Simulation summary

With GGA-PBEsol, we obtain for AgGaZn5 in P4/mmm (remark: doubtful) a density of states within about 0.2 eV of the Fermi level of 0.299 states/eV per atom.